Computed values

According to PBEsol on HSE06 geometries, Cu_Ga in zinc blende GaP (charge -1, spin 1/2, about C1 symmetry, nucleus: Ga with 4 P at 2.36 to 2.38 Å, 3.75 Å from the atom with the most spin, mean of 2 alike) has a spin-up minus spin-down electron count in the atom's Voronoi cell of 0.017 electrons. At the RPBE level, N at the Σ13 (510)[001] symmetric tilt grain boundary in bcc W (one solute atom per 0.77 nm²) (remark: only its sign in r2SCAN was checked against measurements) shows a change in Griffith work of interfacial separation per solute atom (Rice-Wang, negative if embrittling), solute at the energetically preferred site on either fracture surface of -1.22 eV. At the one-shot HSE06 on r2SCAN+rVV10 orbitals and geometries level, an isolated slab with 5 metal-atom layers built from bulk P21/c ZrO2 in the (-111) orientation (each surface carrying 6 added H2O per 44 Å²) (remark: this method missed its lab check; some molecules are loosely bound and turn easily; sensitive to the arrangement of H; the k-mesh can miss a band edge) shows a bulk-referenced ionization potential (average of the two surfaces) of 6.36 eV. At the r2SCAN with HSE06 band edges level, B_In in tetragonal InAlP2 (P-4m2, #115) (atoms exchanged with reservoirs of the pure elements) (remark: not checked against measurements) shows a ΔHf (EF = E_VBM + Eg/2) of 1.52 eV and a lowest-formation-energy charge state at midgap of 0.00 e. At the rev-vdW-DF2 level, Al(C2H5)Cl adsorbed on Al/Cu-terminated η2-CuAl (001) (b < c < a axis convention) shows a net Bader charge of the adsorbate of -0.06 e, an adsorbate-induced work function change, one adsorbate per 1.23 nm² of 0.17 eV and an ω_max of the adsorbate (harmonic) of 2976 cm⁻¹. According to TASK on r2SCAN geometries, R3m-phase InGaZnO4 doped on the In site at V/(V + In) = 11.1 at.% (1.4×10²¹ V atoms/cm³) (host crystal with unmixed Ga and Zn layers at its undoped r2SCAN lattice constants, regularly spaced neutral dopants on sites with mirror symmetry only, without spin-orbit effects) (remark: not checked against measurements; another form is close in energy, and other methods may prefer it; the relaxation didn't fully converge) has an average energy above EV of the second-lowest minority-spin V d-derived level in the CB of 5.95 eV, a bottom of the second-lowest minority-channel V d state in the conduction band, referenced to the valence band top of 5.46 eV, a second-lowest minority-spin V-d level in the conduction band, top edge vs. VBM of 7.16 eV, an occupied fraction of the second-lowest minority-spin V d-like level in the CB of 0.0 % and an on-site V weight of the 2nd-lowest minority-spin V d state in the CB of 58 %. According to r2SCAN+rVV10, a Wulff-shaped particle of α-PbO2-type (Pbcn) TiO2 (with water at a chemical potential of -1.0 eV from a free molecule's energy at 0 K, from bulk and surface energies alone) (remark: this method missed its lab check; probably wrong, as the bulk phases come out in the wrong order) has an equivalent sphere diameter above which it is more stable than the rutile (P42/mnm) phase (at that phase's density) of 8.9 nm. At the r2SCAN+rVV10 level, Zn/Si co-substituted GaN in the layered hexagonal phase, kept flat, with cation-site fractions of 16.7% and 16.7%, respectively (film constrained in plane to the (0001) net of the wurtzite phase, equibiaxial strain 0%, alloy modeled by one Ga32Zn8Si8N48 SQS) shows an effective coordination number around N of 3.2 and a d_mean(N), bond length of 1.834 Å. At the ωB97M-V/SMD//B3LYP-D4 level, the first intermediate in the aqueous cleavage of the Si-O bond of SiF3-OAl(OH)3⁻ (a cluster model of a silicate of Al) by OH⁻ (3 further explicit waters, etchant at 1 mol/L, associative path; at this point: adduct) (remark: continuum solvation is poor at so high a charge) shows a Si(central)–O(leaving) Wiberg index of 0.82, an IAO atomic charge at the Si centre of 2.01 e and a partial charge on the leaving oxygen from intrinsic atomic orbital analysis of -1.09 e. At the RPBE//r2SCAN+rVV10 level, the reaction Zr* + 4 F* + 2 CH3COOH(g) → ZrF2(CH3COO)2(g) + 2 HF(g) at the added Zr atom (originally bonded to 6 F) on β-ZrF4(100) with one added ZrF4 unit (1.54 nm² cell) (remark: r2SCAN+rVV10 missed its lab check on which materials etch) shows an overall energy of reaction per atom etched of 0.48 eV. According to DD-PBE0 on HSE06 geometries, Ag_Zn-N_O in B4 ZnO (charge +3, spin 1/2, about Cs symmetry, nucleus: O with 4 Zn at 1.98 to 2.01 Å, 4.82 Å from the atom with the most spin) has an isotropic ¹⁷O HFCC of 6.20 MHz, an electron–nuclear dipolar coupling constant T for ¹⁷O (A∥ = A_iso + 2T) of 2.24 MHz, a CQ(¹⁷O) of 0.99 MHz and a spin-up minus spin-down electron count in the atom's Voronoi cell of -0.014 electrons. At the HSE06 level, V_O near the GeO2/Ge(001) interface (layer: amorphous GeO2, distance from interface 1: 0.4 Å, bonded atoms: 2 Ge) (remark: one site in one model; one charge is only metastable; this method missed its lab check; includes rebonding) shows a vertical trap level ET − EV(Ge) for charge -1 → 0 of 0.14 eV, a structural relaxation energy after vertical charging, q = -1 to q = 0 of 0.86 eV and a ΔQ between the relaxed geometries of charge states 0 and -1 of 14.6 amu^½ Å. At the r2SCAN-D4//ωB97X-D3(BJ) level, the gas-phase dissociative ionization e⁻ + Zr(OMe)4(SMe2) → Zr(OMe)3(SMe2) + OCH3⁺ (rearranged) + 2 e⁻ (remark: not checked against measurements) shows a thermochemical onset at 0 K of 12.02 eV. According to r2SCAN, Al on Y's site next to a vacancy of O in cubic Y2O3 (Ia-3) (in its lowest form at each charge) (remark: its two charges lie on unlike sites or axes; not checked against measurements) has a (2+/1+) double donor level above the valence band of 2.70 eV, a rate of change with pressure of ET − EV for the (+2/+1) level of -13 meV/GPa and a pressure coefficient of the depth of the (+2/+1) charge transition level below the conduction band edge of 41 meV/GPa. According to DD-PBE0, F_O in amorphous In-Ga-Zn-O (In:Ga:Zn = 5:1:6) (O site, original bond lengths 1.87 Å (Ga) and 2.02, 2.10, 2.14 Å (Zn)) (remark: a learned potential made the glass; not checked against measurements; one site in one model; one of its charges may have a lower form; may include the glass's own relaxation; includes a lasting rearrangement of the glass) has a (1+/1-) transition level below the conduction band of -0.52 eV. At the rev-vdW-DF2 level, the dissociation of adsorbed HCO into adsorbed CO and H on the Al/Ru-terminated RuAl(110) surface (remark: not checked against measurements) shows a ΔrE for separately adsorbed species of -0.87 eV. According to rev-vdW-DF2//r2SCAN+rVV10, the reaction Al-N-H* + TiCl4 → Al-N-TiCl3* + HCl (next cycle's ligand exchange; following N-H* + AlMe3 → N-AlMe2* + CH4 and then N-AlMe2* + NH3 → N-AlMe(NH2)* + CH4 and then N-AlMe(NH2)* + NH3 → N-Al(NH2)2* + CH4; the grafted Al is bonded to one N and two NH2 of the surface) on β-Si3N4(0001) (NH2: 6.0/nm², NH: 6.0/nm²) (in-plane supercell area of 1.50 nm²) (remark: not checked against measurements) has a reactant adsorption energy (negative if bound) of -1.91 eV, an energy of reaction ΔEr (reactants and products both separated) of -0.74 eV, a net energy change for adsorption plus surface reaction, starting from separated reactants and excluding product desorption of -1.09 eV and an energy cost of releasing the product molecule from the surface into the gas phase of 0.35 eV. At the r2SCAN on HSE06 geometries level, Pt on Ti's site in tetragonal SrTiO3 (I4/mcm) (charge +1, spin 1/2, about C1 symmetry, nucleus: O with 1 Pt at 1.93 Å, 1 Ti at 2.07 Å and 3 Sr at 2.64 to 2.78 Å, 1.93 Å from the atom with the most spin) (remark: some of the distortion may be the host's own) shows a CQ(¹⁷O) of -6.87 MHz and a spin-up minus spin-down electron count in the atom's Voronoi cell of 0.136 electrons. According to r2SCAN, defect complex of an oxygen vacancy and an added nitrogen atom near the a-La2O3/a-HfO2 heterointerface (in the amorphous HfO2, 0.5 Å away from interface 1) (remark: one site in one model; a metastable level in HSE06; the same calculation in HSE06 missed its lab check) has a (0/-1) charge transition level above the a-La2O3 VBM of 0.74 eV. At the r2SCAN level, H_i in cuprite (Cu2O) (spin-polarized, total moment 0 μB at charge state +1 and 1 μB at charge state 0, not the lowest-energy structure but a metastable one at charge state 0) shows a mass-weighted atomic displacement between the relaxed +1 and 0 charge states of 15.15 amu^½ Å and a largest atom displacement on changing charge state, +1/0 of 1.08 Å. At the r2SCAN level, a Ga atom (bonded to 5 O; to 6 O without the defect; 2.31 Å from the defect) at an O vacancy holding one H (charge -1; as H on metal; the missing O was bonded to 2 In and 2 Ga; nearest metals In at 1.6 Å, In at 2.1 Å, Ga at 2.2 Å, Ga at 2.3 Å and Zn at 3.4 Å) in amorphous mixed oxide of indium, gallium and zinc in the atomic proportions 2:3:1 (remark: not checked against measurements; a learned potential made the glass; metals trap two of the electrons, and in HSE06 such forms are almost never as stable as charge +1; without the cell's charged background, about 0.2 eV higher per unit of positive charge; with the core hole its sign may differ) shows a Ga 1s binding energy shift in the initial-state approximation, relative to the Ga mean in the pristine film of -0.18 eV and a defect-induced initial-state shift in the Ga 1s binding energy of the same atom of 0.15 eV. According to HSE06 on r2SCAN geometries, an O atom (bonded to 2 In and 1 Ga; 3.02 Å from the defect) at an O vacancy (charge +2; the missing O was bonded to 3 In and 1 Ga; nearest metals In at 2.3 Å, Ga at 2.4 Å, In at 2.6 Å, In at 2.8 Å and In at 3.8 Å) in a-In-Ga-O (cation ratio In:Ga = 1:1) (remark: such values missed their lab check; a learned potential made the glass) has an electric quadrupole coupling constant C_Q of the O-17 nucleus of 5.21 MHz. According to HSE06 on r2SCAN geometries, an In atom (bonded to 4 O and 1 H; to 5 O without the defect; 1.89 Å from the defect) at an O vacancy holding two H (charge +2; as one H on metal and a hydroxyl; the missing O was bonded to 3 In and 1 Zn; nearest metals Zn at 1.9 Å, In at 2.1 Å, In at 2.2 Å, Ga at 3.7 Å and In at 3.8 Å) in amorphous mixed oxide of indium, gallium and zinc in the atomic proportions 2:1:2 (remark: such values missed their lab check, which had only other elements; a learned potential made the glass) has a ¹¹⁵In C_Q of -118 MHz. At the r2SCAN level, interstitial H near the interface of amorphous La2O3 on amorphous SiO2 (3.5 Å into the amorphous SiO2 from interface 2, bonded to 1 O at charge +1, bonded to 1 Si at charge -1) (remark: one site in one model; a metastable level in HSE06; not converged with the cell's size; its depth differs with its charge; the same calculation in HSE06 missed its lab check) shows a (0/-1) charge transition level above the a-La2O3 VBM of 0.33 eV.